| crystal | system | method | remark | result |
|---|---|---|---|---|
| amorphous InGaZnO4 with a low mass density of 5.53 g cm⁻³ | In atom (neighbours O at 2.11, 2.12, 2.17, 2.21 and 2.31 Å; H at 1.91 Å; nearest metal Ga at 3.27 Å; 1.92 Å from the defect) at interstitial H (charge -1; as H on metal; nearest metals In at 1.9 Å, In at 2.0 Å, Zn at 2.2 Å, Ga at 3.2 Å and Zn at 3.3 Å) | DFT (r2SCAN) | not checked against measurements; a learned potential made the glass; usually not the lowest form at this charge; without the cell's charged background, about 0.2 eV higher per unit of positive charge; with the core hole its sign may differ | initial-state indium 1s core-electron binding energy minus its mean value in the film without defects -0.27 eV; defect-induced initial-state shift in the In 1s binding energy of the same atom -0.43 eV |
| HfCp(NMe2)3 adsorbed on dried amorphous SiO2, with strained, exposed Si and 1.4 free OH per nm² | coverage 0.69 per nm², intact | r²SCAN+rVV10 | partly dissociated, with a bond stretched by over 18%; one small patch, and a learned potential made the glass; the surface is metastable, as it has a lower form | net atoms-in-molecules (Bader) charge on the adsorbate 0.00 e; adsorption-induced change in vacuum level, ΔE_vac -1.41 eV |